Calculated properties

SrNiPtAl₅ (Imm2) by r²SCAN -> average Bader charge of Sr 1.36 e, average Bader charge of Ni -3.54 e, average Bader charge of Pt -4.21 e, average Bader charge of Al 1.28 e
K₃IrO₃ (P6₃/mmc) by r2SCAN+SOC -> valence-band spin-splitting energy 0.00 meV, VB spin-splitting coefficient α 0.00 eV Å, spin splitting of the conduction band 0.00 meV, spin-splitting parameter α of the conduction band 0.00 eV Å
ordered K₀.₅Li₀.₅YO₂ (Cmcm) by r²SCAN -> E_above_hull 3 meV/atom, energy of cohesion 5.85 eV/atom, mass density 4.22 g/cm³
KAlPo₂ (I4/mcm) by r2SCAN+SOC -> valence-band spin-splitting energy 0.00 meV, VB spin-splitting coefficient α 0.00 eV Å, spin splitting of the conduction band 0.00 meV, spin-splitting parameter α of the conduction band 0.00 eV Å
NaAc(CN₂)₂ (I422) by HSE -> theoretical energy band gap 4.66 eV
LiAgPuBr₆ (P-31c) by r2SCAN+rVV10 -> volume per atom 28.5 Å³ per atom
MnCu₄Au (Cmmm) by r²SCAN -> volume per atom 13.1 Å³ per atom
Rb₄AmF₁₀ (C2/m) by HSE -> theoretical energy band gap 2.53 eV
Li₃Fe₂O₆ (C2/m) by r2SCAN+U -> magnetic moment 0.00 Bohr magnetons per atom
TaSeS (P3m1) by r2SCAN+rVV10 -> Ta-5d N(E_F) per eV per Ta atom 1.12, Se-4p N(E_F) per eV per Se atom 0.18, S-3p N(E_F) per eV per S atom 0.20
Sc₁₂Co₅Ga (Immm) by r²SCAN (remark: metallic, and in good metals electrons carry most of the heat) -> K/G 1.90, longitudinal sound velocity 5.41 km s⁻¹, transverse speed of sound 3.01 km s⁻¹, mean sound velocity v_m 3.35 km s⁻¹, Debye characteristic temperature 373 K, minimum lattice thermal conductivity κ_min 0.89 W/(m K)
Ca2Fe2As2N (C2/m) by r²SCAN -> Fe 3d electron count per atom (filled states) 6.5, occupied Fe 3d band centre relative to the VBM -3.18 eV, As 4s electron count per atom (filled states) 1.7, occupied As 4s band centre relative to the VBM -11.15 eV, As 4p electron count per atom (filled states) 4.4, occupied As 4p band centre relative to the VBM -2.99 eV
Sc2HfZr (R3m) by r²SCAN -> site-projected magnetic moment of Hf 0.14 μ_B, site-projected magnetic moment of Zr 0.09 μ_B
Ba₃Sr₃As₂P₄ (P-62m) by r2SCAN+rVV10 -> conduction-band effective mass parallel to the ab plane 4.2 m_0, effective mass of electrons along the crystallographic c axis 0.16 m_0
YAgOS (Pcca) by r²SCAN -> conduction-band effective mass along b 1.2 m_0, effective mass of electrons along the crystallographic c axis 1.4 m_0, electron m* (∥ a) 2.1 m_0
Y₂Co₂Ge₂C (C2/m) by r²SCAN -> Y-4d N(E_F) per eV per Y atom 0.54, Co-3d N(E_F) per eV per Co atom 0.72, Ge-4s N(E_F) per eV per Ge atom 0.017, Ge-4p N(E_F) per eV per Ge atom 0.23, C-2p N(E_F) per eV per C atom 0.22